Simulation summary

| Crystal | Space group | System | Method | Remark | Result |
|---|---|---|---|---|---|
| Pb2FeTaO6 | I4/m | (100) surface, 11.2 Å film | r2SCAN meta-GGA | not the ground state; doubtful: the cells may differ in a second way, such as a distortion that only some of them made, so their differences needn't come from the stated change | surface energy 1.0 J/m2 |
| rhombohedral K₃Ag₃Sb₂ | R-3m, No. 166 | neutral Ag vacancy defect, 32 atoms per supercell, pure elements as reference | DFT (PBEsol) | doubtful | formation energy 1.0 eV |
| orthorhombic Zn₂GaNO₂ | Cmc2₁, No. 36 | (100)-oriented surface, 4.8 Å thick film | r2SCAN+D4 | - | ionization energy 5.5 eV |
| orthorhombic Zr₂ZnN | Cmcm, No. 63 | (100)-oriented surface, 6.5 Å thick film | r2SCAN+SOC | doubtful: the cells may differ in a second way, such as a distortion that only some of them made, so their differences needn't come from the stated change | surface energy 2.1 J/m2 |
| SrAg5In | - | (100) film, about 7 Å thick, with Au for the outermost Ag | r2SCAN meta-GGA | - | density of states within about 0.2 eV of the Fermi level 0.332 states/eV per atom |
| orthorhombic Ba₂Ag₄SbAs₃ | C222, No. 21 | As-site Pb (5-fold site), 1/9 substitution | DFT (PBEsol) | - | lattice constant a 6.577 Å; lattice constant b 6.553 Å; lattice constant c 11.05 Å; mean distance from the doped site to its 5 nearest neighbours 2.847 Å; change in volume per atom 2.000 % |
| Ge2As2Te5 | P-3m1 | Cl substituting for Ge, 1 in 8 | HSE06 hybrid DFT | - | theoretical widest gap near the Fermi level 0.340 eV; theoretical gap between filled and empty levels 0.000 eV |
| Zr6GeSb2 | P-62m | (10-10) surface, 13.0 Å film | HSE06 hybrid DFT | - | density of states within about 0.2 eV of the Fermi level 0.582 states/eV per atom |
| monoclinic CaLaCuTe₃ | P2₁/m, No. 11 | (001)-oriented surface, 9.6 Å thick film | HSE06 hybrid DFT | - | mean distance to the nearest neighbour 2.919 Å; distance between the film's outermost nuclei 7.024 Å; shortest distance between two atoms 2.681 Å |
| tetragonal Cu₃SbSe₄ | I-42m, No. 121 | Sb-site Rh, 1/4 substitution | GAM | doubtful: it includes the strain energy of another functional's geometry | substitution energy 0.6 eV |
| monoclinic Co₃Se₄O₁₀Cl₂ | C2/m, No. 12 | neutral Se vacancy defect, 38 atoms per supercell, pure elements as reference | r2SCAN meta-GGA | doubtful | formation energy 3.6 eV |
| Mg2YGa4 | C2/c | (001) surface, 14.4 Å film | DFT (PBEsol) | - | work function 3.9 eV |
| cubic titanium monoarsenide | P2₁3, No. 198 | (001)-oriented surface, 7.5 Å thick film | r2SCAN meta-GGA | - | mean distance to the nearest neighbour 2.468 Å; distance between the film's outermost nuclei 5.618 Å; shortest distance between two atoms 2.395 Å |
| PtAu4Ag4 | I4/mmm | (001) surface, 6.2 Å film | HSE06 hybrid DFT | doubtful: the k-mesh, or the interpolation on it, may be too coarse | density of states within about 0.2 eV of the Fermi level 0.281 states/eV per atom |
| orthorhombic copper germanium selenide | Cmc2₁, No. 36 | (110)-oriented surface, 11.7 Å thick film | PBEsol+D3(BJ) | doubtful: it includes the strain energy of another functional's geometry | surface energy 0.7 J/m2 |
| tetragonal HfTiPdCu | P4mm, No. 99 | (110)-oriented surface, 4.5 Å thick film | MGGAC | - | theoretical band gap 0.0 eV |
| trigonal K₆O₂Se | P-31m, No. 162 | (11-20)-oriented surface, 13.8 Å thick film | HSE06 hybrid DFT | - | electron affinity 1.0 eV |
| tetragonal BaAg₂Ge₂ | I4/mmm, No. 139 | - | r2SCAN meta-GGA | - | theoretical band gap 0.0 eV |
| rhombohedral CdNiC₂O₆ | R-3, No. 148 | Ni-site Li, 1/7 substitution | r2SCAN meta-GGA | - | lattice constant a 4.754 Å; lattice constant c 15.51 Å; mean distance from the doped site to its 6 nearest neighbours 2.129 Å; change in volume per atom -0.135 % |
| BeHg₄Te₅ | - | (010)-oriented slab, about 9 Å thick, orientation given in the ordered crystal's axes, with selenium in place of the outermost tellurium | HSE06 hybrid DFT | - | theoretical band gap 1.4 eV |
| trigonal RhCoCu₂Al₆ | P3m1, No. 156 | (11-20)-oriented surface, 6.1 Å thick film | HSE03 | - | theoretical band gap 0.0 eV |
| hexagonal Sr₅As₃H | P6₃/mcm, No. 193 | As-site P, 1/12 substitution | SevenNet-l3i5 (machine-learned potential) | - | substitution energy 0.2 eV |
| monoclinic In₃Ga₅Te₄Se₄ | Pm, No. 6 | Se-site As (site 4 of 4), 1/8 substitution | r2SCAN+D3(BJ) | - | substitution energy 1.4 eV |
| TiMo2 | I4/mmm | (110) surface, 11.0 Å film | HSE06 hybrid DFT | - | density of states within about 0.2 eV of the Fermi level 0.664 states/eV per atom |
| orthorhombic Ta₂CN | Cmc2₁, No. 36 | (110)-oriented surface, 12.4 Å thick film | r2SCAN meta-GGA | - | mean distance to the nearest neighbour 2.166 Å; distance between the film's outermost nuclei 11.28 Å; shortest distance between two atoms 2.042 Å |
| Pb7Se4Te3 | Cm | neutral Se-on-Pb antisite (site 2 of 7), 42-atom cell, from the pure elements | HSE06 hybrid DFT | - | formation energy 2.5 eV |
| Mg5ZnGa6 | Immm | Al substituting for Mg (site 1 of 3), 1 in 15 | r2SCAN meta-GGA | - | substitution energy 0.4 eV |
| orthorhombic MgHg₄STe₄ | Imm2, No. 44 | (100)-oriented surface, 9.1 Å thick film | HSE06 hybrid DFT | - | ionization energy 5.5 eV |
| monoclinic Cu₄SiGeSe₆ | Cm, No. 8 | - | MACE-MPA-0 (machine-learned potential) | - | bulk modulus 55 GPa |
| hexagonal β-CuCNS | - | Cu-site Pd, 1/8 substitution | TASK | doubtful: the moment doesn't fit the electron count, so bands are partly filled on this k-mesh | net spin moment of the cell 0.502 μB; largest spin moment on one atom 0.212 μB |
| MgPt2Si2 | C2/m | (100) surface, 9.9 Å film | rVV10 | - | theoretical band gap 0.0 eV |
| BeAg2SnSe4 | I-42m | - | PBEsol+D3(BJ) | doubtful: it includes the strain energy of another functional's geometry | formation energy -0.2 eV/atom |